{"compound": "gaseous VMe4", "system": "name: tetramethylvanadium", "method": "binary-encounter-Bethe (BEB) theory on G0W0 levels//ωB97X-D3(BJ)", "remark": "not checked against measurements", "total electron ionization cross section at 8 eV [Å²]": 0.00527, "total electron ionization cross section at 10 eV [Å²]": 0.162, "total electron ionization cross section at 12 eV [Å²]": 1.04, "total electron ionization cross section at 15 eV [Å²]": 3.02, "total electron ionization cross section at 20 eV [Å²]": 7.26, "total electron ionization cross section at 30 eV [Å²]": 13.0}
{"compound": "CoSi₂(111) with Si–Co–Si trilayer termination and 12.8 O atoms nm⁻² adsorbed on the initially clean surface", "system": "A = 1.10 nm² per surface cell", "method": "r2SCAN+rVV10", "remark": "a rebuilt layer, which a real surface needn't reach; from a provisional projection", "mean ICOHP of the intact Si–Co back bonds before modification, for surface Si bonded to 2 O of the added atoms [eV]": -2.43, "post-modification mean ICOHP of surviving back bonds to Co at surface Si bonded to 2 added O [eV]": -3.16}
{"compound": "hexagonal gallium mononitride", "system": "vacancy on the nitrogen sublattice next to indium incorporated on the gallium sublattice, charge 0, spin 1/2, about Cs symmetry, nucleus: Ga with 4 N at 1.93 to 1.95 Å, 3.14 Å from the atom with the most spin", "method": "PBEsol on HSE06 geometries", "nuclear quadrupole coupling constant (NQCC) of gallium-69 [MHz]": 3.01, "local spin population from Voronoi analysis [electrons]": 0.013}
{"compound": "h-boron nitride", "space_group": "P6₃/mmc", "system": "carbon incorporated on the boron sublattice next to aluminum incorporated on the boron sublattice, in the +1 charge state, C1 point group, lattice fixed at experiment", "method": "DFT (r2SCAN)", "⟨d(C–N)⟩ over 2 N neighbors of the defect C [angstrom]": 1.350, "total magnetic moment (spin contribution) [Bohr magnetons]": 0}
{"compound": "C14 YOs2", "space_group": "P63/mmc", "method": "RPBE + Boltzmann transport", "remark": "the same calculation in r2SCAN missed its lab check; the phonons aren't converged; the lattice has imaginary phonons at 295 K in one or more functionals; the mean free path is too short for Boltzmann transport to be reliable", "electron-phonon resistivity at 295 K along [100] [micro-ohm cm]": 114, "ρph along the c axis at 295 K [micro-ohm cm]": 60.8, "ρph,avg at 295 K (average over directions) [micro-ohm cm]": 88.4}
{"compound": "gas-phase protolysis Ru(EtCp)(dmpd) + HI → Ru(dmpd)I + EtCpH", "system": "EtCpH: 1-ethylcyclopentadiene, dmpd: 2,4-dimethylpentadienyl", "method": "transition-state theory with Eckart tunneling on r2SCAN-D4//ωB97X-D3(BJ)", "remark": "the same calculation in ωB97M-V missed its lab check on rates; a structure keeps a stray imaginary mode; a lower saddle may exist", "log10(k∞/cm³ molecule⁻¹ s⁻¹) at 100 °C": -32.2, "log10(k∞/cm³ molecule⁻¹ s⁻¹) at 200 °C": -28.2, "log10(k∞/cm³ molecule⁻¹ s⁻¹) at 300 °C": -25.6, "log10(k∞/cm³ molecule⁻¹ s⁻¹) at 400 °C": -23.7}
{"compound": "monoclinic gallium sesquioxide", "system": "indium incorporated on the gallium sublattice next to beryllium incorporated on the gallium sublattice, charge +1, spin 1, on the Ga site with 4 O at a mean 1.84 Å and the Ga site with 6 O at a mean 2.00 Å, about C1 symmetry, nucleus: O with 1 Be at 1.76 Å, 1 Ga at 2.16 Å and 1 In at 2.26 Å, with the most spin", "method": "r2SCAN on HSE06 geometries", "e²qQ/h for ¹⁷O [MHz]": -11.9, "local spin population from Voronoi analysis [electrons]": 0.827}
{"compound": "O vacancy with added 2 H near the interface of SiO2 on Si0.75Ge0.25(001) strained to Si", "system": "depth in Si₀.₇₅Ge₀.₂₅ = 0.3 Å, relative to interface 1", "method": "DFT (r2SCAN)", "remark": "one site in one model; shallow levels aren't counted", "charge state with the lowest formation energy at every Fermi level in the Si₀.₇₅Ge₀.₂₅ gap [e]": 0.00}
{"compound": "antiferrodistortive strontium titanium trioxide", "system": "mercury incorporated on the titanium sublattice, charge -1, spin 1/2, about C1 symmetry, nucleus: Sr with 11 O at 2.54 to 2.91 Å, 3.41 Å from the atom with the most spin, mean of 2 alike", "method": "r2SCAN on HSE06 geometries", "remark": "this charge is never the stable one; some of the distortion may be the host's own", "⁸⁷Sr QCC (eQV_zz/h) [MHz]": -14.9, "local spin population from Voronoi analysis [electrons]": -0.002}
{"compound": "cubic zinc monosulfide", "system": "zirconium incorporated on the zinc sublattice", "method": "DD-RSH-CAM", "remark": "less sure for a partly filled d or f shell", "(+2/+1) defect level above the top of the valence band [eV]": 2.12, "(+2/+1) defect level below the bottom of the conduction band [eV]": 1.98, "(+1/0) defect level above the top of the valence band [eV]": 3.15, "(+1/0) defect level below the bottom of the conduction band [eV]": 0.94}
{"compound": "a-InZnO (In:Zn = 5:1)", "system": "In atom (bonded to 5 O; to 6 O without the defect; 3.01 Å from the defect) at an O vacancy (charge 0; the missing O was bonded to 2 In and 1 Zn; nearest metals Zn at 1.7 Å, In at 2.1 Å, In at 2.5 Å, Zn at 2.7 Å and In at 3.0 Å)", "method": "HSE06 on r2SCAN geometries", "remark": "such values missed their lab check, which had only other elements; a learned potential made the glass; it may ionize in a larger cell", "quadrupole coupling constant C_Q of ¹¹⁵In [MHz]": 185}
{"compound": "TaN(101̄1) surface reaction Ta(NH₂)I₅* → Ta(NH)I₅* + H* (ε phase, N-terminated slab)", "method": "harmonic transition-state theory on r2SCAN+rVV10//rev-vdW-DF2", "remark": "the same calculation in rev-vdW-DF2 missed its lab check on barriers; only an estimate, as no saddle converged", "decadic logarithm of the forward rate coefficient in s⁻¹ at 200 °C": 9.8, "decadic logarithm of the forward rate coefficient in s⁻¹ at 300 °C": 10.3, "decadic logarithm of the forward rate coefficient in s⁻¹ at 400 °C": 10.6}
{"compound": "Ge(111) with every top Ge atom bearing a single H", "system": "etch step I(g) → I (on its neighbour Ge), with the surface's Ge-Ge parted (the first reaction of I• near the Ge-Ge back bond of (*Ge)GeI3; once the site has reacted with 2 HI), A = 1.25 nm² per surface cell", "method": "r2SCAN+rVV10", "remark": "its electronic state is in doubt", "difference in zero-point energy between the transition state and the adsorbed state (TS minus adsorbed) [eV]": 0.00}
{"compound": "Al(EtCp) adsorbed on Al/Ru-terminated RuAl(110)", "method": "detailed balance with unit sticking on RPBE//rev-vdW-DF2", "remark": "the same calculation in rev-vdW-DF2 missed its lab check on binding energies", "log10 of the desorption rate constant in s⁻¹ at 200 °C": -3.6, "log10 of the desorption rate constant in s⁻¹ at 300 °C": 0.1, "log10 of the desorption rate constant in s⁻¹ at 400 °C": 2.7}
{"compound": "SiH3SiH2 adsorbed on Si-terminated tetragonal MoSi2(112) precovered with 9.7 CO per nm²", "system": "1.24 nm² cell", "method": "rev-vdW-DF2", "remark": "the surface itself rearranges; the layer rearranges into a lower form than its reference; an adsorbed state may be short-lived; the layer has a lower arrangement that the search missed; may include a further rebuilding of the surface", "shortest Si(adsorbate)–Si(surface) bond length [angstrom]": 2.38, "longest silicon-hydrogen bond length in the adsorbate [angstrom]": 1.50, "Si-Si bond length of the adsorbed species [angstrom]": 2.35}
{"compound": "ZnInGaO4", "space_group": "R3m", "system": "Ag on Zn's site, ordered model, charge +1, no free-carrier scattering, averaged over directions", "method": "PBEsol (partly with r2SCAN force constants) + T-matrix and Boltzmann transport", "remark": "the same calculation in r2SCAN missed its lab check on dopants that give free carriers; the defect's scattering is probably a little low; the real, disordered material conducts heat much less well", "critical defect density nc for a 10% loss of lattice thermal conductivity (LTC) at 300 K [cm⁻³]": 2.6e+19, "critical defect density nc for a 50% loss of lattice thermal conductivity (LTC) at 300 K [cm⁻³]": 7.4e+20}